Calculated properties

With r²SCAN, we obtain for LaYGe2 (#26) a nearest-neighbour Ge–Ge distance of 2.67 Å, a La–Ge nearest-neighbor distance of 3.06 Å and an Y–Ge nearest-neighbor distance of 3.07 Å. With r²SCAN, we obtain for Sr8GaAl2 (#12) a Sr–Al nearest-neighbor distance of 3.32 Å and a Sr–Ga nearest-neighbor distance of 3.37 Å. With r²SCAN, we obtain for Ta3SnB2 (#194) a Ta–B nearest-neighbor distance of 2.22 Å and a Ta–Sn nearest-neighbor distance of 2.96 Å. Calculations on ZrCuSn2 (#129) with r²SCAN yield a Cu–Sn nearest-neighbor distance of 2.62 Å, a nearest-neighbour Sn–Sn distance of 2.94 Å and a Zr–Sn nearest-neighbor distance of 3.03 Å. Calculations on BaAuO2 (#194) with r²SCAN yield an Au–O nearest-neighbor distance of 1.91 Å and a Ba–O nearest-neighbor distance of 2.68 Å. With r²SCAN, we obtain for BaPt3AuGa (#187) a Pt–Ga nearest-neighbor distance of 2.62 Å, a Pt–Au nearest-neighbor distance of 2.69 Å and a Ba–Au nearest-neighbor distance of 3.34 Å. With r²SCAN, we obtain for SrScZn2Ga2 (#164) a Zn–Ga nearest-neighbor distance of 2.52 Å, a Sc–Zn nearest-neighbor distance of 2.89 Å and a Sr–Ga nearest-neighbor distance of 3.41 Å. Calculations on C2H9N9O (#2) with r2SCAN+rVV10 yield a H–N nearest-neighbor distance of 1.01 Å, a C–O nearest-neighbor distance of 1.27 Å, a nearest-neighbour N–N distance of 1.29 Å and a C–N nearest-neighbor distance of 1.33 Å. Calculations on Ce2UPu3P6 (#12) with r²SCAN yield a Pu–P nearest-neighbor distance of 2.86 Å, a U–P nearest-neighbor distance of 2.86 Å and a Ce–P nearest-neighbor distance of 2.90 Å. Calculations on Nb3AsP6O24 (R3) with r²SCAN yield a P–O nearest-neighbor distance of 1.48 Å, a Nb–O nearest-neighbor distance of 1.93 Å and an As–O nearest-neighbor distance of 2.02 Å. With r²SCAN, we obtain for MgPdZn2 (I4/mmm) a Mg–Pd nearest-neighbor distance of 2.68 Å and a nearest-neighbour Zn–Zn distance of 2.68 Å. Calculations on CrRhGa2 (#225) with r²SCAN yield a Cr–Ga nearest-neighbor distance of 2.63 Å and a Rh–Ga nearest-neighbor distance of 2.63 Å. With r²SCAN, we obtain for ScTi2Fe9 (#166) a nearest-neighbour Fe–Fe distance of 2.39 Å, a Ti–Fe nearest-neighbor distance of 2.80 Å and a Sc–Fe nearest-neighbor distance of 2.81 Å. Calculations on Ba5(BO3)3F (#62) with r²SCAN yield a B–O nearest-neighbor distance of 1.38 Å, a Ba–F nearest-neighbor distance of 2.62 Å and a Ba–O nearest-neighbor distance of 2.62 Å. With r²SCAN, we obtain for LaAgAu2Ga2 (#164) an Au–Ga nearest-neighbor distance of 2.58 Å, an Ag–Ga nearest-neighbor distance of 2.92 Å and a La–Au nearest-neighbor distance of 3.31 Å. With r²SCAN, we obtain for Mg3Zn2Ga9 (Immm) a nearest-neighbour Ga–Ga distance of 2.52 Å, a Zn–Ga nearest-neighbor distance of 2.64 Å, a Mg–Ga nearest-neighbor distance of 3.00 Å and a Mg–Zn nearest-neighbor distance of 3.02 Å. With r2SCAN+U, we obtain for NiCo3O8 (#36) a Co–O nearest-neighbor distance of 1.80 Å and a Ni–O nearest-neighbor distance of 1.85 Å. With r²SCAN, we obtain for RbNaRuO3 (#15) a Ru–O nearest-neighbor distance of 1.85 Å, a Na–O nearest-neighbor distance of 2.30 Å and a Rb–O nearest-neighbor distance of 2.88 Å. Calculations on V5Mn4Ru (P4/mmm) with r²SCAN yield a V–Mn nearest-neighbor distance of 2.57 Å and a V–Ru nearest-neighbor distance of 2.60 Å. With r²SCAN, we obtain for Ba2Ag5Zn4 (#12) a nearest-neighbour Zn–Zn distance of 2.45 Å, an Ag–Zn nearest-neighbor distance of 2.62 Å and a Ba–Zn nearest-neighbor distance of 3.41 Å. Calculations on TiNiGa (#187) with r²SCAN yield a Ni–Ga nearest-neighbor distance of 2.38 Å and a Ti–Ni nearest-neighbor distance of 2.76 Å. Calculations on Cs3TmY2Te6 (#12) with r2SCAN+rVV10 yield a Tm–Te nearest-neighbor distance of 3.07 Å, an Y–Te nearest-neighbor distance of 3.10 Å and a Cs–Te nearest-neighbor distance of 3.76 Å. With r²SCAN, we obtain for Mg3Zn3Ga8 (Immm) a nearest-neighbour Ga–Ga distance of 2.53 Å, a Zn–Ga nearest-neighbor distance of 2.66 Å, a nearest-neighbour Zn–Zn distance of 2.67 Å, a Mg–Ga nearest-neighbor distance of 2.98 Å and a Mg–Zn nearest-neighbor distance of 2.98 Å. Calculations on Sc2GeP (R-3m) with r²SCAN yield a Sc–P nearest-neighbor distance of 2.62 Å and a Sc–Ge nearest-neighbor distance of 2.81 Å.